First-principles data

With DFT (PBEsol), we obtain for NpTe(1 1 0) surface in #221 (10.4 Å film) a density of states N(E) averaged over approximately E<sub>F</sub> ± 0.2 eV of 3.416 states/eV per atom, a spin polarisation near the Fermi level of 91.61 % and a maximum local spin moment of 4.169 Bohr magnetons.

With rMS-RPBEl, we obtain for Co<sub>4</sub>Ni<sub>2</sub>Al<sub>9</sub> in #146 (remark: doubtful: it includes the strain energy of another functional's geometry) an E<sub>mix</sub> (ref. Co<sub>2</sub>Al<sub>3</sub> and Ni<sub>2</sub>Al<sub>3</sub>, both P-3m1) of -1.820 meV atom⁻¹.

Calculations on a neutral Ca interstitial (Ca<sub>i</sub>) in Ca<sub>3</sub>YIn<sub>12</sub> in #123 (32-atom cell) with DFT (r2SCAN) yield a maximum atomic displacement in the host lattice of 2.639 Å.

With DFT (r2SCAN), we obtain for Ru-site Co (CoRu) (13-fold site) in MoRu<sub>3</sub>Si<sub>2</sub> in #123 (1 in 12) a density of states N(E) averaged over approximately E<sub>F</sub> ± 0.4 eV of 0.393 states/eV per atom.

Calculations on the (010) surface of Ni3CuSn3 in Cm (8.1 Å film) with hybrid DFT (HSE06) yield an E<sub>vac</sub> − E<sub>F</sub> of 4.44 eV.

With LDA+U, we obtain for an atomically thin sheet of Ge<sub>2</sub>AlTaO<sub>6</sub> a CBM depth below vacuum of 3.33 eV.

With r²SCAN+SOC, we obtain for a neutral Mo vacancy in TaNb2Mo2Si10 in Fmmm (45-atom cell, from the pure elements) a defect formation energy of 5.04 eV.

With hybrid DFT (HSE06), we obtain for a neutral Ga interstitial in AuGa2Se4 in P-42m (28-atom cell) a density of states N(E) averaged over approximately E<sub>F</sub> ± 0.4 eV of 0.206 states/eV per atom.

Calculations on ordered Ba<sub>0.5</sub>Ca<sub>0.5</sub>Te<sub>2</sub>(1 0 0) surface in #125 (13.8 Å film) with hybrid DFT (HSE06) yield an average nearest-neighbor distance of 2.979 Å, a geometric slab thickness excluding atomic radii of 12.61 Å and a shortest interatomic contact of 2.772 Å.

With hybrid DFT (HSE06), we obtain for anticotunnite Li<sub>2</sub>S a calculated widest band gap in the vicinity of the Fermi level of 4.961 eV and a calculated HOMO-LUMO energy gap ΔE<sub>HL</sub> of 4.961 eV.

Calculations on a (0001) surface slab of VSn<sub>2</sub> (about 7 Å thick, with Pb for the outermost Sn) with TASK (remark: doubtful) yield an E<sub>vac</sub> − E<sub>F</sub> of 3.57 eV.

With DFT (r2SCAN), we obtain for ordered InGa<sub>0.5</sub>Al<sub>0.5</sub>S<sub>3</sub>(1 1 0) surface in #15 (8.3 Å film) a CBM depth below vacuum of 4.34 eV.

Calculations on Sb substituting for Cd in Mg2CdZnSe4 in P3m1 (1 in 4) with DFT (PBEsol) yield an energy of substitution of 2.54 eV.

With DFT (r2SCAN), we obtain for Nb-site Mo (MoNb) in KNaLaNbO<sub>5</sub> in #129 (1 in 4) (remark: doubtful: differences from other cells or methods may come from unequal k-meshes, smearings or other settings) a maximum local spin moment of 0.516 Bohr magnetons.

Calculations on the (100) surface of Cd4SnSe5 in I4/mmm (8.1 Å film) with DFT (r2SCAN) yield a CBM depth below vacuum of 4.05 eV.

Calculations on NaAgF2 in P63/mmc with DD-r²SCANH yield a calculated widest band gap in the vicinity of the Fermi level of 5.471 eV and a calculated HOMO-LUMO energy gap ΔE<sub>HL</sub> of 5.471 eV.

Calculations on InSn2Se4 in I-42d with hybrid DFT (HSE06) (remark: doubtful: it includes the strain energy of another functional's geometry) yield a heat of formation of -0.43 eV atom⁻¹.

With N12, we obtain for a neutral F vacancy (VF) (site 5 of 6) in CsAg<sub>3</sub>F<sub>6</sub> in #1 (30-atom cell, from the pure elements) (remark: doubtful: it includes the strain energy of another functional's geometry) a defect formation energy of 1.89 eV.

With DFT (r2SCAN), we obtain for ordered Cs<sub>1.5</sub>K<sub>0.5</sub>NaAs in #12 (remark: doubtful) an orientationally averaged effective hole mass (harmonic average) of 1.403 m₀.

With DFT (LDA), we obtain for neutral Cr on the Cu site (CrCu) in Cu<sub>2</sub>CrSe<sub>4</sub> in #121 (35-atom cell) a calculated HOMO-LUMO energy gap ΔE<sub>HL</sub> of 0.147 eV.

With r²SCAN+SOC, we obtain for Zr<sub>2</sub>Sn in #62 a calculated bandgap of 0.00 eV.

Calculations on Sr<sub>2</sub>Au<sub>4</sub>ZnGe<sub>3</sub> in #115 with DFT (r2SCAN) yield a lattice parameter a of 4.487 Å and a c of 10.58 Å.

Calculations on ordered In<sub>0.2</sub>Ga<sub>0.4</sub>Al<sub>0.4</sub>Sb in #8 with PET-OMAD-S (machine-learned potential) yield a heat of formation of -0.11 eV atom⁻¹.

With DFT (PBEsol), we obtain for Ti-site Nb (NbTi) in Ti<sub>4</sub>O<sub>5</sub> in #87 (1 in 16) an energy of substitution of 1.92 eV.